{"compound": "B1 TiC", "system": "substitutional silver on the titanium site", "method": "DFT (r2SCAN)", "remark": "not checked against measurements", "relaxation volume [Å³]": 3.3, "slope of the formation energy with tensile biaxial strain in the (001) plane [meV/%]": -81, "slope of the formation energy with tensile strain under uniaxial stress along [100] [meV/%]": -33}
{"compound": "zincblende SiC", "system": "hydrogen interstitial defect paired with a hydrogen interstitial defect, most stable configuration of each charge state", "method": "DFT (r2SCAN)", "remark": "the pair may not be bound; not checked against measurements", "relaxation volume (charge +2, Fermi level at the valence band top) [Å³]": 5.1, "relaxation volume (charge +2, Fermi level at the conduction band bottom) [Å³]": 4.2, "slope of the formation energy with tensile biaxial strain in the (001) plane (charge +2, Fermi level at the valence band top) [meV/%]": -98, "slope of the formation energy with tensile strain under uniaxial stress along [110] (charge +2, Fermi level at the valence band top, minimum over orientations) [meV/%]": -92, "slope of the formation energy with tensile strain under uniaxial stress along [110] (charge +2, Fermi level at the valence band top, maximum over orientations) [meV/%]": -12}
{"compound": "zincblende AlAs", "space_group": "F-43m", "system": "hydrogen interstitial defect, most stable configuration on the diffusion path", "method": "DFT (r2SCAN)", "remark": "not checked against measurements", "relaxation volume (charge +1, Fermi level at the valence band top) [Å³]": 10.6, "relaxation volume (charge +1, Fermi level at the conduction band bottom) [Å³]": 7.5}
{"compound": "zincblende GaP", "system": "missing phosphorus atom, most stable configuration of each charge state", "method": "DD-r2SCAN", "remark": "not checked against measurements", "relaxation volume (charge +3, Fermi level at the valence band top) [Å³]": 21.0, "relaxation volume (charge +3, Fermi level at the conduction band bottom) [Å³]": 12.4, "slope of the formation energy with tensile biaxial strain in the (001) plane (charge +3, Fermi level at the valence band top) [meV/%]": -136, "slope of the formation energy with tensile strain under uniaxial stress along [110] (charge +3, Fermi level at the valence band top) [meV/%]": -67}
{"compound": "monoclinic HfO2", "space_group": "P21/c", "system": "C on O's site next to interstitial Cu, in its lowest form at each charge", "method": "hybrid DFT (HSE06)", "remark": "not checked against measurements", "relaxation volume (charge 0) [Å³]": 10.7}
{"compound": "cubic GaAs", "system": "substitutional copper on the gallium site, most stable configuration of each charge state", "method": "DFT (r2SCAN)", "relaxation volume (charge -2, Fermi level at the valence band top) [Å³]": -4.3, "relaxation volume (charge -2, Fermi level at the conduction band bottom) [Å³]": -39.8, "slope of the formation energy with tensile biaxial strain in the (001) plane (charge -2, Fermi level at the valence band top) [meV/%]": 22, "slope of the formation energy with tensile strain under uniaxial stress along [110] (charge -2, Fermi level at the valence band top) [meV/%]": 11}
{"compound": "θ-Al2O3", "space_group": "C2/m", "system": "substitutional nitrogen on the oxygen site paired with a missing aluminum atom, most stable configuration of each charge state", "method": "hybrid DFT (HSE06)", "remark": "not checked against measurements", "relaxation volume (charge -2, Fermi level at the valence band top) [Å³]": 0.0, "relaxation volume (charge -2, Fermi level at the conduction band bottom) [Å³]": -14.5}
{"compound": "wurtzite GaN", "space_group": "P63mc", "system": "interstitial B, in the lowest form on its migration path", "method": "DFT (PBEsol)", "remark": "a rival form or path lies close; not checked against measurements", "relaxation volume (charge +3, Fermi level at the valence band top) [Å³]": 13.3, "relaxation volume (charge +3, Fermi level at the conduction band bottom) [Å³]": 30.1}
{"compound": "Os1 Si1", "space_group": "Pm-3m", "system": "missing silicon atom", "method": "DFT (r2SCAN)", "relaxation volume (216-site supercell) [Å³]": -5.6, "distance from the vacant site to the nearest Os atom [Å]": 2.59}
{"compound": "wurtzite ZnO", "space_group": "P63mc", "system": "substitutional nitrogen on the oxygen site paired with a missing oxygen atom, most stable configuration of each charge state", "method": "DFT (r2SCAN)", "remark": "not checked against measurements", "relaxation volume (charge +1, Fermi level at the valence band top) [Å³]": 12.1, "relaxation volume (charge +1, Fermi level at the conduction band bottom) [Å³]": 13.8, "slope of the formation energy with tensile biaxial strain in the (001) plane (charge +1, Fermi level at the valence band top) [meV/%]": -143, "slope of the formation energy with tensile strain under uniaxial stress along [100] (charge +1, Fermi level at the valence band top, minimum over orientations) [meV/%]": -41, "slope of the formation energy with tensile strain under uniaxial stress along [100] (charge +1, Fermi level at the valence band top, maximum over orientations) [meV/%]": -31}
{"compound": "B2 RuAl", "space_group": "Pm-3m", "system": "missing aluminum atom", "method": "DFT (PBEsol)", "remark": "not checked against measurements", "relaxation volume [Å³]": -6.1, "change in the total moment from the defect [μB]": 0.0, "slope of the formation energy with tensile biaxial strain in the (001) plane [meV/%]": 88, "slope of the formation energy with tensile strain under uniaxial stress along [100] [meV/%]": 30}
{"compound": "ordered Hf0.5Zr0.5O2", "space_group": "Pc", "system": "substitutional aluminum on the hafnium site paired with substitutional carbon on the oxygen site, chemically ordered alloy, most stable configuration at every charge state", "method": "DD-r2SCAN", "remark": "not checked against measurements", "relaxation volume (charge 0) [Å³]": 4.5}
{"compound": "β-Ga2O3", "space_group": "C2/m", "system": "substitutional niobium on the gallium site, most stable configuration of each charge state", "method": "DD-r2SCAN", "remark": "not checked against measurements", "relaxation volume (charge +1, Fermi level at the valence band top) [Å³]": 6.4, "relaxation volume (charge +1, Fermi level at the conduction band bottom) [Å³]": 13.6}
{"compound": "low quartz (SiO2)", "system": "substitutional boron on the silicon site paired with substitutional fluorine on the oxygen site, most stable configuration of each charge state", "method": "hybrid DFT (HSE06)", "remark": "not checked against measurements", "relaxation volume (charge 0) [Å³]": -5.5, "slope of the formation energy with tensile biaxial strain in the (001) plane (charge 0) [meV/%]": 24, "slope of the formation energy with tensile strain under uniaxial stress along [100] (charge 0, minimum over orientations) [meV/%]": -6, "slope of the formation energy with tensile strain under uniaxial stress along [100] (charge 0, maximum over orientations) [meV/%]": 41}
{"compound": "Al", "space_group": "Fm-3m", "system": "Ag on Al's site next to a vacancy of Al, in the lowest form on its migration path", "method": "DFT (r2SCAN)", "remark": "the same calculation in PBEsol missed its lab check", "relaxation volume [Å³]": -2.9}
{"compound": "cubic Y2O3", "space_group": "Ia-3", "system": "Cu on Y's site, in its lowest form at each charge", "method": "hybrid DFT (HSE06)", "remark": "not checked against measurements", "relaxation volume (charge -2, Fermi level at the valence band top) [Å³]": 5.8, "relaxation volume (charge -2, Fermi level at the conduction band bottom) [Å³]": -3.5, "slope of the formation energy with tensile biaxial strain in the (001) plane (charge -2, Fermi level at the valence band top, minimum over orientations) [meV/%]": -74, "slope of the formation energy with tensile biaxial strain in the (001) plane (charge -2, Fermi level at the valence band top, maximum over orientations) [meV/%]": -35, "slope of the formation energy with tensile strain under uniaxial stress along [110] (charge -2, Fermi level at the valence band top, minimum over orientations) [meV/%]": -44, "slope of the formation energy with tensile strain under uniaxial stress along [110] (charge -2, Fermi level at the valence band top, maximum over orientations) [meV/%]": 10}